Simulation summary

low-density amorphous InGaZnO4 (5.24 g/cm³), O atom (neighbours Ga at 1.84 Å (which has 4 O), Ga at 1.93 Å (5 O), In at 2.11 Å (5 O); 2.54 Å from the defect) at an O vacancy holding one H (charge +1; as H on metal; the missing O was bonded to 1 In, 1 Ga and 1 Zn; nearest metals Zn at 1.9 Å, In at 2.2 Å, Zn at 2.7 Å, Ga at 2.9 Å and In at 3.2 Å)
functional: LAK on r²SCAN geometries
remark: such values missed their lab check; a learned potential made the glass
quadrupole coupling C_Q of ¹⁷O: 3.25 MHz
field-gradient asymmetry η: 0.18